DFT results

formula & functional & remark & ΔE relative to Pca21 [meV atom⁻¹] \\
\hline
cubic HfO$_{2}$ & DFT-PBEsol & doubtful: it includes the strain energy of another functional's geometry & 40.34 \\